Computed values

r2SCAN+rVV10 run on tetragonal AlGaAs2(100) [zincblende (110)]/hexagonal SrCuAs(10-10) junction finished: separation work = 0.746 J/m^2, shortest nearest-neighbor distance across the interface = 2.28 Å, interface dipole = 0.665 eV